Crystal & Symmetry & Case & Theory & Remark & Result \\
\hline
In2Ga2AlAs5 & R3m & (11-20) surface, 8.3 Å film & PBEsol & - & IP 5.04 eV \\
PdAu4 & C2/m & (001) surface, 18.0 Å film & LDA & doubtful: it includes the strain energy of another functional's geometry & E$_{surf}$ 1.40 J m-2 \\
Re$_{18}$SeN$_5$ & P2 & middle pair & PBEsol & - & minimum Se–Se separation 4.919 Å \\
Ru2NiAl3 & Cmmm & (010) surface, 12.3 Å film & PBEsol & - & average nearest-neighbor distance 2.514 Å; separation of the film's two opposite outermost atomic planes 10.33 Å; shortest nearest-neighbor distance 2.467 Å \\
Al$_3$P$_2$As (11-20) & P3m1 & 5.9 Å film & HSE06@PBE & - & theoretical minimum direct band gap 1.117 eV \\
Ga5As4Sb & R3m & (11-20) surface, 8.3 Å film & PBE & - & E$_{vac}$ − E$_{CBM}$ 3.91 eV \\
caesium chloride & - & (001) thin film, about 11 Å thick, with Rb for the outermost Cs & PBE & - & E$_{vac}$ − E$_{CBM}$ 1.52 eV \\
InGaPAs & C222 & neutral indium monovacancy (VIn), under -2.4% of biaxial strain in the (110) plane (on the ordered crystal's own axes), 32-atom cell, from the pure elements & r2SCAN & doubtful: it includes the strain energy of another functional's geometry & ΔE$_f$ 4.09 eV \\